Computed values

Calculations on Mg2GaPN4 (Pmn21, #31) with r2SCAN+rVV10 yield a density of 3.90 g/cm³, an energy above competing phases of 35 meV/atom and a cohesive energy of 4.70 eV/atom.
With r2SCAN+rVV10, we obtain for CsSn6Te8 (Immm, #71) a density of 6.10 g/cm³, an energy above competing phases of 1 meV/atom, a cohesive energy of 3.16 eV/atom and a states at Fermi level of 0.45 per eV per atom.
With r2SCAN+rVV10, we obtain for thulium tantalate (P2/c, #13) a density of 9.74 g/cm³ and an energy above competing phases of -74 meV/atom.
With DFT (r2SCAN), we obtain for SrV4O9 (P4/n, #85) a density of 3.89 g/cm³, an energy above competing phases of 30 meV/atom and a cohesive energy of 6.07 eV/atom.
With r2SCAN+rVV10, we obtain for Mn8Co (I4/mmm, #139) a density of 6.62 g/cm³, an energy above competing phases of 35 meV/atom, a cohesive energy of 3.67 eV/atom and a states at Fermi level of 0.73 per eV per atom.
Measurements on SrAl4O7 (β, orthorhombic, Cmme) find a density of 4.84 g/cm³ (single crystal, X-ray density, phase prepared at high pressure). With DFT (r2SCAN), we obtain for strontium dialuminate (C2/c, #15) a density of 3.25 g/cm³, an energy above competing phases of 13 meV/atom and a cohesive energy of 6.32 eV/atom.
Calculations on SnGeO4 (I41md) with DFT (r2SCAN) yield a density of 6.60 g/cm³, an energy above competing phases of 50 meV/atom and a cohesive energy of 4.88 eV/atom.
Calculations on Ta4Nb2C5 (C2/m) with DFT (r2SCAN) yield a density of 12.15 g/cm³, an energy above competing phases of 5 meV/atom, a cohesive energy of 8.23 eV/atom and a states at Fermi level of 0.33 per eV per atom.
Calculations on alpha-Hf2O(PO4)2 (C2/m) with DFT (r2SCAN) yield a density of 5.51 g/cm³, an energy above competing phases of -23 meV/atom and a cohesive energy of 6.59 eV/atom.
With DFT (r2SCAN), we obtain for Pr3O4Br (Cmcm, #63) a density of 5.81 g/cm³ and an energy above competing phases of -11 meV/atom.
With DFT-PBEsol, we obtain for TiNb3C4 (Cmmm, #65) a density of 7.23 g/cm³, an energy above competing phases of 3 meV/atom and a states at Fermi level of 0.37 per eV per atom.
With DFT (LDA), we obtain for Hg2SeS (P-4m2) a density of 8.13 g/cm³, an energy above competing phases of 5 meV/atom and a states at Fermi level of 0.01 per eV per atom.
Calculations on BiRu2O7 (I212121, #24) with DFT (r2SCAN) yield a density of 6.58 g/cm³, an energy above competing phases of 94 meV/atom, a cohesive energy of 4.46 eV/atom and a states at Fermi level of 0.17 per eV per atom.
Calculations on MoPd7 (P4/mmm) with DFT (r2SCAN) yield a density of 11.75 g/cm³, a cohesive energy of 4.37 eV/atom and a states at Fermi level of 0.625 per eV per atom.
With DFT (r2SCAN), we obtain for sodalite-type Cd4Al6O12Te a density of 4.27 g/cm³, an energy above competing phases of -15 meV/atom and a cohesive energy of 5.25 eV/atom.
Calculations on AuInSe2 (I-42d) with DFT (r2SCAN) yield a density of 7.05 g/cm³, an energy above competing phases of 96 meV/atom, a cohesive energy of 3.10 eV/atom and a states at Fermi level of 0.01 per eV per atom.